Q: What does r2SCAN+U give for Ba2YFeO5 (P21/c)?
A: The elastic modulus c$_{11}$ is 123 GPa, the elastic modulus c$_{12}$ is 47.1 GPa, the elastic modulus c$_{13}$ is 58.0 GPa, the elastic modulus c$_{22}$ is 172 GPa, the elastic modulus c$_{23}$ is 57.2 GPa and the elastic modulus c$_{33}$ is 145 GPa.

Task: estimate the r2SCAN result for La$_8$Ag$_2$Al (C2/m).
Answer: elastic modulus c$_{46}$ -2.3 GPa

Task: estimate the r2SCAN result for Ba$_2$MgAgAu (P4/nmm).
Answer: elastic modulus c$_{11}$ 41.6 GPa, elastic modulus c$_{12}$ 20.7 GPa, elastic modulus c$_{13}$ 16.4 GPa, elastic modulus c$_{33}$ 34.5 GPa, elastic modulus c$_{44}$ 9.8 GPa and elastic modulus c$_{66}$ 14.6 GPa

Task: estimate the r2SCAN result for Cu$_2$CdB$_2$O$_6$ (P2$_1$/c).
Answer: elastic modulus c$_{11}$ 95.5 GPa, elastic modulus c$_{12}$ 66.1 GPa, elastic modulus c$_{13}$ 89.3 GPa, elastic modulus c$_{22}$ 240 GPa, elastic modulus c$_{23}$ 97.4 GPa and elastic modulus c$_{33}$ 183 GPa

Task: estimate the r2SCAN+rVV10 result for ordered In$_{0.2}$Al$_{0.8}$Sb (Imm2).
Answer: elastic modulus c$_{44}$ 38.5 GPa, elastic modulus c$_{55}$ 38.4 GPa and elastic modulus c$_{66}$ 20.6 GPa

Task: estimate the r2SCAN result for ordered Ba$_{0.5}$Sr$_{0.5}$O (R$\bar{3}$m).
Answer: elastic modulus c$_{11}$ 141 GPa, elastic modulus c$_{12}$ 51.6 GPa, elastic modulus c$_{13}$ 54.9 GPa, elastic modulus c$_{33}$ 146 GPa, elastic modulus c$_{44}$ 49.0 GPa and elastic modulus c$_{14}$ 4.6 GPa

Task: estimate the r2SCAN result for YNi4Cd (F-43m).
Answer: elastic modulus c$_{11}$ 220 GPa, elastic modulus c$_{12}$ 107 GPa and elastic modulus c$_{44}$ 75.4 GPa

Task: estimate the r2SCAN+rVV10 result for CuSeO3 (C2/m).
Answer: elastic modulus c$_{11}$ 35.3 GPa, elastic modulus c$_{12}$ 39.3 GPa, elastic modulus c$_{13}$ 22.7 GPa, elastic modulus c$_{22}$ 134 GPa, elastic modulus c$_{23}$ 24.0 GPa and elastic modulus c$_{33}$ 41.6 GPa